| formula | symmetry | theory | remark | energy of mixing from ZrCuGeAs and ZrCuSiAs in the P4/nmm structure [meV/atom] |
|---|---|---|---|---|
| tetragonal Zr4Cu4SiGe3As4 | I-42m, no. 121 | DFT-HSE06 | doubtful: it includes the strain energy of another functional's geometry | 1.426 |
| Zr4Cu4Si3GeAs4 | I-42m | SOGGA | - | 1.270 |